Relaxed structures from a DFT study of an O vacancy holding one H in amorphous Sn-Zn oxide (Sn:Zn = 1:2)

They can include metastable forms and reference structures, such as a clean host or a free molecule. Learned potentials proposed many of the starting structures, and made any amorphous part.

A periodic cell (HO87Sn22Zn44, charge +1), relaxed in r2SCAN:
154
Lattice="12.3566 0 0 0 12.3566 0 0 0 12.3566" pbc="T T T"
O 8.352 0.707 0.094
Zn 10.65 5.909 0.221
Zn 2.894 1.774 0.41
Zn 6.43 1.011 0.464
O 0.922 1.562 0.52
O 2.142 7.618 0.451
O 4.904 2.281 0.609
O 7.086 4.424 0.606
Zn 6.367 9.545 0.611
Zn 11.543 2.533 0.676
O 4.377 9.091 0.674
O 5.766 11.569 0.705
O 4.292 5.541 0.86
Zn 11.283 9.236 0.949
Sn 7.669 6.476 0.999
O 2.716 11.933 1.1
O 11.619 7.258 1.201
O 8.155 8.521 1.195
Sn 0.523 12.019 1.194
O 0.835 4.415 1.251
O 9.678 2.739 1.52
Zn 1.073 6.344 1.568
O 0.445 10.094 1.847
O 9.423 5.849 1.94
O 11.031 0.243 2.019
Sn 9.04 0.869 2.024
Zn 2.129 9.037 1.968
O 7.131 1.635 2.309
Zn 7.207 3.584 2.517
O 2.867 2.021 2.562
O 6.624 6.304 2.649
Zn 6.35 11.679 2.634
Zn 4.849 2.232 2.707
O 10.421 9.153 2.749
O 8.347 11.459 2.75
Zn 4.78 5.585 2.781
Sn 1.527 3.465 2.941
Zn 10.194 4.023 2.913
O 6.384 9.685 2.859
Sn 8.389 9.4 3.027
O 12.023 2.635 3.122
O 2.67 5.119 3.098
Sn 10.717 7.111 3.111
O 1.232 7.651 3.108
O 1 0.005 3.21
Sn 2.979 12.098 3.153
O 4.872 0.346 3.337
O 3.094 10.06 3.46
O 5.477 3.854 3.565
O 11.476 5.334 3.555
Zn 4.816 9.013 3.627
Sn 11.67 0.836 4.044
O 8.488 3.971 4.003
O 4.329 7.167 3.969
Zn 11.992 9.881 3.971
O 9.567 1.275 4.119
Zn 7.77 5.832 4.131
O 8.838 7.473 4.091
Sn 2.429 6.679 4.338
O 11.04 11.417 4.843
O 1.493 3.306 5.018
O 11.305 7.989 4.977
O 8.546 9.91 4.999
Zn 9.046 11.792 5.052
Zn 12.06 4.552 5.192
Zn 4.991 0.519 5.349
O 3.025 12.099 5.278
Sn 8.741 2.587 5.577
Sn 5.456 3.835 5.646
O 1.122 5.907 5.612
O 4.136 2.267 5.654
O 6.575 5.578 5.668
O 4.801 9.394 5.662
O 0.811 9.944 5.702
O 6.584 11.814 5.664
Zn 2.161 1.513 5.849
O 6.778 2.209 5.751
O 10.583 3.403 5.808
O 0.22 0.98 5.92
O 3.867 5.18 5.893
Sn 9.492 8.311 5.934
Sn 2.842 10.084 5.864
O 2.587 8.01 5.981
Zn 4.528 7.374 6.132
Zn 6.572 9.943 6.236
Zn 0.531 7.861 6.264
O 8.914 0.635 6.715
Sn 2.179 4.419 6.658
Zn 11.979 11.187 6.691
O 9.239 6.443 6.811
O 7.599 8.41 6.895
Zn 11.893 2.362 7.051
O 8.385 3.782 7.271
O 0.196 4.224 7.311
Zn 10.102 4.735 7.257
Sn 7.215 6.492 7.309
O 10.331 9.521 7.314
Sn 6.943 0.337 7.438
Zn 4.365 2.225 7.742
O 2.465 2.64 7.671
O 4.905 0.425 7.814
O 2.906 10.507 7.849
O 5.576 3.731 7.855
O 5.321 7.054 7.887
O 12.295 7.102 7.93
O 7.053 10.8 8.252
Zn 10.067 0.397 8.424
O 10.619 2.21 8.434
O 2.358 5.361 8.465
O 11.874 11.752 8.546
Zn 8.73 9.826 8.557
Zn 11.13 8.326 8.736
Sn 7.319 3.377 8.913
O 7.313 1.403 9.041
Sn 0.368 5.463 8.987
Zn 3.878 6.343 8.989
Zn 3.438 12.107 8.986
O 10.666 5.058 9.148
O 7.515 5.629 9.121
Zn 3.293 9.424 9.296
Zn 2.298 2.795 9.63
O 9.331 8.21 9.558
O 9.535 11.361 9.701
Zn 9.336 6.263 9.824
O 0.507 3.6 10.032
Zn 6.136 10.623 9.95
O 2.436 0.93 10.11
O 0.028 9.064 10.066
Sn 10.767 3.167 10.156
O 3.198 7.863 10.281
Sn 11.439 10.792 10.311
O 8.701 3.445 10.382
Zn 6.493 6.462 10.438
O 4.294 10.815 10.351
H 5.963 3.414 10.587
O 4.693 5.739 10.669
Zn 0.669 0.97 10.819
O 0.595 6.122 10.873
Zn 1.214 7.931 11.06
O 11.2 1.504 11.172
O 7.382 10.009 11.248
O 2.992 3.457 11.435
Zn 8.884 8.678 11.479
Zn 8.667 11.508 11.464
O 0.416 11.495 11.599
Zn 1.265 4.453 11.733
O 8.935 6.61 11.71
Sn 4.901 4.075 11.94
O 10.279 10.072 11.91
O 10.768 4.126 11.968
Sn 4.09 7.303 12.144
O 6.236 7.365 12.054
Zn 8.71 3.464 12.308
Zn 4.045 10.97 12.332

A periodic cell (HO87Sn22Zn44, charge +1), relaxed in HSE06:
154
Lattice="12.3566 0 0 0 12.3566 0 0 0 12.3566" pbc="T T T"
O 8.362 0.686 0.117
Zn 10.629 5.91 0.242
Zn 2.876 1.786 0.442
O 2.161 7.619 0.447
Zn 6.436 1.017 0.477
O 0.905 1.545 0.51
O 4.899 2.294 0.628
Zn 11.503 2.482 0.634
O 7.13 4.431 0.639
O 4.409 9.08 0.634
Zn 6.377 9.55 0.62
O 5.771 11.575 0.717
O 4.301 5.535 0.854
Sn 7.661 6.47 1.011
Zn 11.271 9.237 0.963
O 2.709 11.925 1.107
O 11.608 7.257 1.22
O 8.132 8.515 1.217
Sn 0.526 12.02 1.195
O 0.85 4.428 1.258
O 9.685 2.729 1.523
Zn 1.064 6.359 1.564
O 0.434 10.11 1.836
O 11.044 0.268 2.02
Sn 9.044 0.867 2.032
O 9.415 5.865 1.953
Zn 2.1 9.039 1.969
O 7.143 1.613 2.322
Zn 7.212 3.568 2.517
O 2.845 2.042 2.55
Zn 6.359 11.695 2.644
Zn 4.822 2.235 2.721
O 6.623 6.306 2.657
Zn 4.787 5.577 2.785
O 10.404 9.144 2.756
O 8.365 11.456 2.751
Sn 1.527 3.48 2.939
Zn 10.198 4.018 2.92
O 6.389 9.701 2.889
Sn 8.382 9.405 3.035
O 2.674 5.118 3.113
Sn 10.694 7.112 3.115
O 1.238 7.648 3.107
O 1.01 0.022 3.199
O 12.039 2.652 3.161
Sn 2.974 12.069 3.152
O 4.846 0.344 3.337
O 3.093 10.052 3.444
O 5.487 3.844 3.576
O 11.46 5.352 3.563
Zn 4.817 9.013 3.64
Sn 11.684 0.847 4.031
O 8.493 3.96 4.006
O 4.323 7.163 3.98
Zn 11.951 9.866 4.013
O 9.585 1.28 4.121
Zn 7.768 5.826 4.135
O 8.834 7.476 4.097
Sn 2.428 6.685 4.325
O 11.065 11.445 4.843
O 1.516 3.317 5.015
O 11.291 7.999 4.974
O 8.567 9.911 4.992
Zn 9.078 11.789 5.062
Zn 12.082 4.538 5.172
O 3.014 12.081 5.269
Zn 4.973 0.497 5.356
Sn 8.755 2.585 5.567
Sn 5.472 3.827 5.646
O 1.143 5.905 5.599
O 4.159 2.264 5.651
O 6.592 5.553 5.688
O 4.779 9.401 5.669
O 0.823 9.958 5.715
O 6.578 11.817 5.673
Zn 2.179 1.532 5.839
O 6.8 2.219 5.766
O 10.588 3.409 5.8
O 0.231 0.987 5.915
O 3.888 5.157 5.908
Sn 9.473 8.309 5.932
Sn 2.84 10.078 5.874
O 2.576 8.013 5.962
Zn 4.51 7.364 6.128
Zn 0.525 7.849 6.26
Zn 6.549 9.952 6.254
O 8.913 0.636 6.716
Sn 2.188 4.429 6.651
Zn 12.077 11.287 6.679
O 9.215 6.455 6.809
O 7.571 8.402 6.861
Zn 11.889 2.382 7.041
Zn 10.105 4.759 7.239
O 8.421 3.764 7.254
O 0.21 4.232 7.299
Sn 7.2 6.503 7.306
O 10.294 9.489 7.318
Sn 6.95 0.344 7.426
Zn 4.387 2.236 7.734
O 2.492 2.666 7.661
O 4.918 0.433 7.799
O 2.908 10.504 7.844
O 5.613 3.725 7.865
O 5.314 7.05 7.878
O 12.283 7.09 7.923
O 7.062 10.815 8.25
Zn 10.077 0.393 8.436
O 10.634 2.203 8.438
O 2.345 5.384 8.442
Zn 8.736 9.827 8.563
O 11.873 11.741 8.557
Zn 11.119 8.319 8.725
Sn 7.359 3.37 8.869
O 7.296 1.413 9.024
Sn 0.367 5.46 8.972
Zn 3.863 6.356 8.993
Zn 3.449 12.115 8.97
O 10.667 5.06 9.139
O 7.509 5.619 9.098
Zn 3.315 9.449 9.312
Zn 2.269 2.789 9.617
O 9.319 8.196 9.56
O 9.552 11.353 9.714
Zn 9.32 6.253 9.829
O 0.493 3.608 10.015
Zn 6.155 10.645 9.955
O 2.402 0.926 10.062
Sn 10.763 3.182 10.14
O 0.018 9.055 10.062
O 3.208 7.879 10.285
O 4.309 10.839 10.346
Sn 11.436 10.768 10.309
O 8.695 3.445 10.361
Zn 6.474 6.389 10.446
H 5.938 3.43 10.652
O 4.653 5.738 10.676
Zn 0.653 0.948 10.807
O 0.606 6.116 10.847
Zn 1.234 7.916 11.038
O 11.19 1.528 11.152
O 7.384 10.01 11.254
O 2.967 3.439 11.443
Zn 8.868 8.663 11.473
Zn 8.695 11.487 11.491
O 0.374 11.497 11.606
Zn 1.239 4.447 11.729
O 8.929 6.603 11.722
Sn 4.85 4.062 11.938
O 10.278 10.048 11.902
O 10.757 4.13 11.954
Sn 4.1 7.296 12.139
O 6.242 7.316 12.052
Zn 8.723 3.495 12.303
Zn 4.061 10.97 12.337

A periodic cell (HO87Sn22Zn44, net moment 1 μB), relaxed in r2SCAN:
154
Lattice="12.3566 0 0 0 12.3566 0 0 0 12.3566" pbc="T T T"
O 8.271 0.846 0.054
Zn 10.643 5.816 0.238
O 2.148 7.694 0.421
O 0.887 1.471 0.522
Zn 6.294 1.037 0.598
Zn 2.835 1.784 0.56
O 4.447 9.086 0.596
Zn 6.386 9.57 0.627
O 4.799 2.258 0.666
Zn 11.507 2.388 0.678
O 7.202 4.31 0.667
O 5.76 11.56 0.741
O 4.244 5.579 0.862
Sn 7.677 6.374 0.926
Zn 11.25 9.191 0.928
O 2.689 11.838 1.134
O 11.614 7.232 1.201
O 8.1 8.475 1.157
Sn 0.514 11.94 1.204
O 0.866 4.51 1.381
O 9.695 2.689 1.461
Zn 1.088 6.409 1.519
O 9.434 5.822 1.935
O 0.41 10.025 1.878
O 11.031 0.206 2.01
Sn 9.051 0.822 2.036
Zn 2.132 9.031 1.979
O 7.169 1.536 2.389
Zn 7.176 3.491 2.506
O 2.768 1.97 2.631
O 6.638 6.322 2.594
O 8.351 11.38 2.586
O 10.389 9.116 2.724
Zn 6.357 11.703 2.695
Zn 10.182 4.009 2.841
Zn 4.823 5.57 2.756
O 6.376 9.693 2.882
Sn 1.5 3.491 2.991
Sn 8.369 9.358 2.988
O 12.013 2.595 3.109
Sn 10.695 7.082 3.099
O 1.319 7.596 3.103
Zn 4.608 2.291 3.209
O 2.824 4.997 3.23
Sn 2.964 12.046 3.177
O 0.978 12.269 3.227
O 4.837 0.311 3.378
O 3.097 10.011 3.49
O 5.574 3.894 3.618
O 11.428 5.31 3.586
Zn 4.839 8.987 3.655
O 8.506 3.93 3.975
O 4.392 7.144 4
Zn 11.985 9.856 3.958
Sn 11.701 0.821 4.063
O 9.572 1.2 4.116
Zn 7.745 5.79 4.08
O 8.822 7.449 4.092
Sn 2.498 6.626 4.344
O 11.315 7.996 4.942
O 11.072 11.396 4.853
O 1.444 3.293 5.044
O 8.558 9.914 4.955
Zn 9.107 11.755 5.116
Zn 12.068 4.537 5.187
O 4.155 2.292 5.329
O 2.984 12.06 5.304
Zn 4.895 0.46 5.472
Sn 8.786 2.574 5.528
O 1.139 5.896 5.589
O 6.572 11.814 5.642
Sn 5.475 3.818 5.715
O 6.61 5.579 5.67
O 4.815 9.378 5.683
O 0.818 9.9 5.717
O 6.835 2.185 5.838
O 10.641 3.317 5.763
O 0.255 0.941 5.949
Zn 2.233 1.527 5.918
Sn 9.5 8.322 5.907
Sn 2.847 10.035 5.859
O 3.902 5.181 5.958
O 2.617 7.97 5.994
Zn 4.572 7.344 6.143
Zn 0.544 7.827 6.242
Zn 6.576 9.964 6.246
O 8.942 0.619 6.726
Sn 2.185 4.407 6.656
Zn 12.045 11.207 6.694
O 9.288 6.468 6.821
O 7.613 8.427 6.883
Zn 11.914 2.34 7.065
O 8.511 3.818 7.187
Zn 10.223 4.766 7.21
O 0.163 4.237 7.29
Sn 7.257 6.502 7.297
O 10.305 9.535 7.299
Sn 6.944 0.415 7.375
O 2.587 2.647 7.586
O 4.883 0.586 7.68
O 5.729 3.797 7.82
O 2.942 10.518 7.824
O 5.369 7.057 7.916
O 12.25 7.085 7.896
O 7.037 10.867 8.233
Zn 4.47 2.378 8.299
Zn 10.089 0.39 8.425
O 10.609 2.215 8.438
O 2.335 5.414 8.417
Zn 8.705 9.851 8.542
O 11.854 11.724 8.556
Zn 11.095 8.322 8.702
Sn 7.503 3.403 8.816
Zn 3.827 6.422 8.939
Zn 3.436 12.16 8.874
O 7.288 1.456 9.024
Sn 0.374 5.465 8.981
O 7.572 5.587 9.096
O 10.668 5.054 9.161
Zn 3.321 9.493 9.315
O 9.295 8.237 9.556
Zn 2.394 2.776 9.729
O 9.506 11.381 9.711
Zn 9.355 6.29 9.83
H 4.296 2.788 9.873
O 0.549 3.568 9.92
Zn 6.143 10.67 9.941
O 2.305 0.862 9.964
O 12.332 9.042 10.051
Sn 10.828 3.163 10.166
O 3.193 7.911 10.251
Sn 11.396 10.768 10.324
O 4.305 10.906 10.323
O 8.752 3.439 10.413
Zn 6.37 6.251 10.364
O 4.531 5.7 10.62
Zn 0.641 0.901 10.802
O 0.594 6.14 10.851
Zn 1.212 7.948 11.031
O 11.166 1.445 11.146
O 7.375 10.059 11.251
Zn 8.605 11.592 11.447
Zn 8.846 8.679 11.487
O 0.401 11.423 11.611
O 2.728 3.439 11.675
O 9.02 6.594 11.715
Zn 0.978 4.404 11.789
Sn 4.669 4.019 11.937
O 10.24 10.083 11.926
O 11.153 4.101 11.958
O 6.258 7.227 11.956
Sn 4.099 7.3 12.11
Zn 8.458 2.985 12.259
Zn 4.059 10.982 12.319

A periodic cell (HO87Sn22Zn44, net moment 1 μB), relaxed in HSE06:
154
Lattice="12.3566 0 0 0 12.3566 0 0 0 12.3566" pbc="T T T"
O 8.293 0.839 0.07
Zn 10.63 5.82 0.254
O 2.161 7.691 0.42
O 0.89 1.46 0.519
Zn 6.304 1.036 0.588
Zn 2.836 1.807 0.559
O 4.805 2.246 0.584
Zn 11.5 2.38 0.649
O 4.472 9.07 0.558
Zn 6.396 9.567 0.636
O 7.254 4.31 0.69
O 5.766 11.559 0.748
O 4.244 5.572 0.848
Sn 7.676 6.364 0.943
Zn 11.242 9.197 0.947
O 2.68 11.807 1.148
O 11.603 7.234 1.22
O 8.087 8.465 1.182
Sn 0.519 11.949 1.211
O 0.862 4.511 1.379
O 9.71 2.679 1.474
Zn 1.079 6.415 1.521
O 9.43 5.836 1.948
O 0.396 10.049 1.885
O 11.042 0.224 2.019
Sn 9.057 0.825 2.045
Zn 2.101 9.034 1.978
O 7.176 1.521 2.388
Zn 7.17 3.48 2.512
O 2.775 2.004 2.607
O 6.637 6.296 2.6
O 8.366 11.377 2.565
O 10.377 9.107 2.733
Zn 6.364 11.713 2.693
Zn 4.819 5.558 2.753
Zn 10.174 4.013 2.852
O 6.384 9.702 2.907
Sn 1.506 3.5 2.977
Sn 8.368 9.368 2.995
O 12.031 2.608 3.137
Sn 10.676 7.085 3.105
O 1.313 7.6 3.104
O 2.807 5.016 3.218
Sn 2.964 12.011 3.176
O 0.998 12.304 3.217
Zn 4.582 2.28 3.273
O 4.816 0.297 3.383
O 3.093 9.999 3.485
O 5.571 3.881 3.633
O 11.411 5.328 3.594
Zn 4.842 8.991 3.671
O 8.503 3.918 3.983
O 4.382 7.142 4.001
Zn 11.955 9.848 3.986
Sn 11.711 0.833 4.05
O 9.586 1.203 4.123
Zn 7.743 5.787 4.092
O 8.816 7.453 4.096
Sn 2.491 6.637 4.328
O 11.294 8.001 4.944
O 8.585 9.918 4.946
O 11.1 11.421 4.853
O 1.469 3.307 5.027
Zn 9.144 11.751 5.141
Zn 12.084 4.521 5.165
O 4.177 2.282 5.348
O 2.975 12.041 5.297
Zn 4.879 0.432 5.491
Sn 8.795 2.571 5.527
O 1.156 5.894 5.573
Sn 5.491 3.812 5.723
O 6.623 5.558 5.691
O 4.793 9.385 5.691
O 0.827 9.909 5.73
O 6.564 11.811 5.665
O 6.853 2.189 5.845
O 10.636 3.33 5.762
O 0.257 0.959 5.938
Zn 2.237 1.541 5.904
Sn 9.477 8.317 5.905
Sn 2.841 10.027 5.87
O 3.915 5.156 5.956
O 2.607 7.971 5.973
Zn 4.555 7.33 6.129
Zn 0.535 7.814 6.235
Zn 6.544 9.971 6.287
Sn 2.191 4.418 6.642
O 8.94 0.62 6.734
Zn 12.12 11.276 6.687
O 9.258 6.475 6.822
O 7.586 8.416 6.851
Zn 11.912 2.364 7.059
O 8.528 3.795 7.187
Zn 10.211 4.782 7.205
O 0.173 4.252 7.271
Sn 7.238 6.51 7.302
O 10.268 9.506 7.302
Sn 6.949 0.422 7.373
O 2.588 2.666 7.564
O 4.894 0.586 7.684
O 5.754 3.787 7.818
O 2.941 10.513 7.821
O 5.356 7.053 7.893
O 12.244 7.079 7.892
O 7.047 10.878 8.241
Zn 4.472 2.386 8.278
Zn 10.099 0.391 8.444
O 10.627 2.211 8.446
O 2.325 5.434 8.388
Zn 8.714 9.853 8.556
O 11.851 11.706 8.563
Zn 11.09 8.32 8.695
Sn 7.518 3.395 8.798
Zn 3.817 6.432 8.939
Zn 3.441 12.163 8.872
O 7.275 1.465 9.011
Sn 0.375 5.464 8.961
O 7.559 5.579 9.083
O 10.671 5.059 9.153
Zn 3.334 9.513 9.332
O 9.29 8.225 9.561
Zn 2.378 2.773 9.71
O 9.526 11.377 9.73
Zn 9.339 6.279 9.838
O 2.279 0.864 9.927
H 4.271 2.811 9.854
O 0.538 3.582 9.899
Zn 6.16 10.688 9.954
O 12.326 9.04 10.052
Sn 10.831 3.181 10.153
O 3.197 7.925 10.257
Sn 11.397 10.751 10.325
O 4.317 10.92 10.322
O 8.753 3.435 10.393
Zn 6.373 6.171 10.404
O 4.506 5.718 10.62
Zn 0.634 0.892 10.802
O 0.601 6.138 10.822
Zn 1.228 7.933 11.012
O 11.168 1.479 11.137
O 7.382 10.061 11.26
Zn 8.836 8.665 11.488
Zn 8.64 11.571 11.482
O 0.363 11.432 11.624
O 2.714 3.446 11.667
O 9.009 6.588 11.727
Zn 0.97 4.414 11.777
Sn 4.641 4.018 11.912
O 11.142 4.111 11.945
O 10.242 10.065 11.921
O 6.264 7.182 11.973
Sn 4.104 7.29 12.106
Zn 8.485 2.992 12.257
Zn 4.072 10.975 12.327

A periodic cell (HO87Sn22Zn44, charge -1), relaxed in r2SCAN:
154
Lattice="12.3566 0 0 0 12.3566 0 0 0 12.3566" pbc="T T T"
Zn 2.89 1.554 0.01
Zn 4.074 10.928 0.048
O 8.346 0.638 0.092
Zn 10.743 5.931 0.245
Zn 6.41 0.968 0.46
O 2.106 7.67 0.49
O 0.959 1.522 0.559
O 4.732 1.988 0.584
Zn 6.416 9.454 0.608
Zn 11.628 2.579 0.699
O 4.441 9.06 0.679
O 5.846 11.469 0.681
O 7.391 4.438 0.823
O 4.137 5.625 0.895
Sn 7.747 6.456 1.035
Zn 11.263 9.213 0.962
O 2.699 11.855 1.119
O 11.705 7.261 1.241
O 8.193 8.528 1.21
Sn 0.524 11.987 1.205
O 0.767 4.341 1.262
O 9.773 2.696 1.518
Zn 1.183 6.286 1.632
O 0.416 10.071 1.844
O 11.032 0.173 2.031
Sn 9.066 0.845 2
O 9.519 5.904 2.005
Zn 2.066 9.022 2.038
O 7.163 1.595 2.282
Zn 4.758 2.238 2.562
Zn 7.222 3.525 2.562
Zn 6.381 11.64 2.6
Zn 4.84 5.668 2.707
O 6.655 6.418 2.678
O 2.823 1.938 2.83
O 10.443 9.147 2.788
O 8.378 11.436 2.796
Zn 10.187 4.041 2.897
O 6.404 9.663 2.903
Sn 1.499 3.416 2.963
O 2.522 5.144 3.051
Sn 8.403 9.363 3.061
O 12.02 2.59 3.154
Sn 10.813 7.112 3.156
O 1.2 7.644 3.201
Sn 2.975 12.138 3.166
O 0.971 12.269 3.24
O 4.906 0.327 3.263
O 5.413 3.867 3.464
O 3.078 10.071 3.469
O 11.502 5.302 3.606
Zn 4.786 9.017 3.58
O 4.295 7.174 3.935
Sn 11.666 0.801 4.045
O 8.508 3.975 4.018
Zn 12 9.89 4.016
O 9.58 1.265 4.091
Zn 7.803 5.837 4.12
O 8.875 7.476 4.119
Sn 2.428 6.633 4.394
O 11.034 11.406 4.884
O 11.312 7.997 5.032
O 8.505 9.893 5.044
Zn 9.06 11.765 5.021
O 1.461 3.313 5.058
Zn 5.17 0.709 5.172
Zn 12.038 4.536 5.252
O 3.064 12.116 5.27
O 6.737 2.223 5.523
Sn 8.715 2.541 5.56
Sn 5.425 3.874 5.554
O 6.538 5.626 5.604
O 4.8 9.393 5.631
O 4.115 2.27 5.652
O 1.094 5.922 5.671
O 6.476 11.79 5.745
Zn 2.189 1.511 5.793
O 10.561 3.354 5.835
O 3.777 5.201 5.777
O 0.818 9.987 5.753
O 0.244 0.951 5.927
Sn 2.86 10.127 5.855
O 2.59 8.042 6.003
Sn 9.473 8.268 5.972
Zn 4.546 7.409 6.081
Zn 6.585 9.882 6.184
Zn 0.55 7.896 6.288
O 8.862 0.605 6.629
Sn 2.16 4.412 6.679
Zn 12.017 11.287 6.737
O 9.197 6.378 6.797
O 7.575 8.351 6.908
Zn 11.89 2.32 7.056
O 8.336 3.706 7.276
O 0.182 4.199 7.327
Zn 10.043 4.671 7.278
Sn 7.16 6.428 7.316
O 10.289 9.493 7.341
Sn 6.932 0.224 7.507
O 5.593 3.776 7.626
Zn 4.392 2.285 7.701
O 2.475 2.634 7.707
O 5.268 7.042 7.83
O 2.946 10.639 7.842
O 12.302 7.125 7.944
O 5.032 0.582 8.159
O 6.999 10.699 8.282
O 10.638 2.203 8.446
Zn 9.806 0.511 8.542
O 2.335 5.386 8.46
Zn 8.694 9.764 8.582
O 11.871 11.814 8.593
Zn 11.108 8.313 8.752
Sn 7.306 3.263 8.945
O 7.731 1.261 8.965
Sn 0.343 5.476 8.983
Zn 3.782 6.502 8.964
O 10.652 5.068 9.132
O 7.502 5.639 9.136
Zn 3.502 12.173 9.107
Zn 3.155 9.52 9.288
Zn 2.29 2.839 9.632
O 9.329 8.17 9.563
O 9.501 11.32 9.703
Zn 9.288 6.22 9.856
O 0.485 3.613 10.008
Zn 6.088 10.531 9.992
H 6.046 3.28 10.135
O 0.005 9.082 10.058
Sn 10.782 3.182 10.16
O 2.468 0.967 10.291
O 3.057 7.984 10.275
Sn 11.411 10.803 10.297
O 8.768 3.438 10.393
O 4.268 10.814 10.405
Zn 6.401 6.27 10.5
O 4.516 5.898 10.642
Zn 0.61 0.952 10.801
O 0.543 6.14 10.879
Zn 1.156 7.956 11.111
O 11.195 1.521 11.19
O 7.391 9.916 11.215
O 2.881 3.485 11.413
Zn 8.912 8.625 11.477
Zn 8.636 11.43 11.482
O 0.394 11.489 11.597
Zn 1.21 4.477 11.744
O 9.042 6.61 11.754
O 10.273 10.055 11.913
Sn 4.809 4.064 11.965
O 10.836 4.152 11.973
Sn 4.046 7.322 12.133
O 6.282 7.251 12.096
Zn 8.818 3.5 12.319

A periodic cell (HO87Sn22Zn44, charge -1), relaxed in HSE06:
154
Lattice="12.3566 0 0 0 12.3566 0 0 0 12.3566" pbc="T T T"
O 8.357 0.635 0.099
Zn 4.087 10.928 0.066
Zn 10.734 5.927 0.264
Zn 6.391 0.975 0.485
O 2.138 7.617 0.509
O 4.672 1.987 0.597
Zn 11.621 2.514 0.579
O 4.481 9.048 0.629
Zn 6.441 9.438 0.61
O 5.87 11.462 0.672
O 0.992 1.607 0.792
O 7.438 4.428 0.834
O 4.158 5.608 0.904
Zn 11.252 9.23 0.994
Sn 7.764 6.439 1.052
O 2.727 11.909 1.101
Sn 0.546 12.031 1.148
O 8.225 8.519 1.242
O 0.727 4.346 1.259
O 11.683 7.268 1.259
O 9.815 2.669 1.501
O 0.512 10.082 1.488
Zn 1.17 6.269 1.639
O 11.036 0.163 2.039
Sn 9.078 0.84 2.001
O 9.524 5.916 2.022
Zn 1.994 9.018 2.052
O 7.182 1.58 2.278
Zn 4.688 2.222 2.562
Zn 7.218 3.508 2.562
Zn 6.388 11.62 2.59
Zn 4.868 5.658 2.704
O 6.682 6.392 2.69
O 8.391 11.424 2.782
Sn 1.459 3.367 2.911
Zn 10.206 4.022 2.886
O 10.498 9.175 2.857
O 6.424 9.644 2.922
O 2.792 1.903 3.013
O 2.462 5.11 3.036
Sn 8.425 9.372 3.072
O 4.889 0.296 3.239
Sn 10.823 7.121 3.164
O 1.156 7.633 3.21
Sn 2.955 12.104 3.151
O 0.945 12.165 3.226
O 12 2.599 3.281
O 3.069 10.052 3.441
O 5.404 3.845 3.455
O 11.479 5.322 3.622
Zn 4.777 9.007 3.565
O 4.261 7.158 3.9
Sn 11.678 0.761 4.023
O 8.521 3.96 4.009
O 9.581 1.245 4.101
Zn 7.835 5.831 4.132
O 8.897 7.489 4.125
Sn 2.406 6.609 4.353
Zn 11.82 9.83 4.358
O 8.527 9.893 5.046
O 11.031 11.472 5.01
Zn 5.184 0.714 5.126
O 1.476 3.354 5.053
O 11.289 7.985 5.094
Zn 9.059 11.776 5.066
Zn 12.067 4.495 5.214
O 3.058 12.087 5.242
O 6.743 2.237 5.491
Sn 8.715 2.536 5.542
Sn 5.431 3.872 5.535
O 6.554 5.603 5.608
O 4.781 9.376 5.612
Zn 2.234 1.562 5.671
O 4.143 2.266 5.653
O 1.104 5.933 5.662
O 6.457 11.78 5.749
O 10.546 3.362 5.844
O 3.785 5.194 5.761
O 0.301 0.969 5.924
O 2.571 8.054 5.945
O 0.83 10.025 5.873
Sn 2.869 10.126 5.854
Sn 9.426 8.251 6.001
Zn 4.501 7.386 6.056
Zn 6.561 9.875 6.166
Zn 0.579 7.858 6.325
O 8.802 0.631 6.647
Sn 2.161 4.439 6.672
O 9.139 6.377 6.81
Zn 12.238 11.489 6.84
O 7.524 8.335 6.875
Zn 11.899 2.361 7.014
O 8.371 3.641 7.291
O 0.183 4.228 7.313
Zn 10.027 4.69 7.258
Sn 7.106 6.431 7.322
O 10.234 9.458 7.365
Sn 6.896 0.215 7.497
O 5.629 3.783 7.595
Zn 4.399 2.315 7.684
O 2.508 2.705 7.712
O 5.23 7.038 7.806
O 2.99 10.635 7.828
O 12.281 7.131 7.963
O 5.035 0.611 8.145
O 7.006 10.719 8.301
O 2.315 5.448 8.425
O 10.74 2.123 8.474
Zn 9.603 0.641 8.628
Zn 8.699 9.789 8.612
Zn 11.081 8.309 8.766
O 12.173 11.816 8.775
Sn 7.306 3.275 8.927
O 7.677 1.254 8.971
Sn 0.342 5.489 8.974
Zn 3.757 6.543 8.989
O 10.644 5.074 9.113
O 7.475 5.63 9.126
Zn 3.519 12.191 9.092
Zn 3.177 9.553 9.311
Zn 2.295 2.889 9.629
O 9.298 8.165 9.576
O 9.583 11.356 9.687
Zn 9.264 6.215 9.853
O 0.487 3.65 9.97
Zn 6.096 10.552 10.017
Sn 10.801 3.213 10.131
H 6.056 3.275 10.097
O 12.307 9.037 10.123
Zn 0.503 0.791 10.247
O 2.444 0.999 10.225
O 3.047 8.019 10.294
O 8.784 3.395 10.358
Sn 11.42 10.763 10.36
O 4.277 10.851 10.406
Zn 6.392 6.178 10.554
O 4.492 5.937 10.653
O 0.538 6.137 10.866
O 11.304 1.578 11.135
Zn 1.173 7.934 11.138
O 7.41 9.923 11.213
O 2.866 3.5 11.416
Zn 8.902 8.603 11.487
Zn 8.669 11.419 11.505
O 0.37 11.623 11.545
Zn 1.18 4.471 11.74
O 9.04 6.596 11.761
O 10.822 4.163 11.943
O 10.243 10.063 11.929
Sn 4.797 4.036 11.981
O 6.313 7.212 12.125
Sn 4.055 7.303 12.152
Zn 2.798 1.551 12.277
Zn 8.838 3.485 12.303
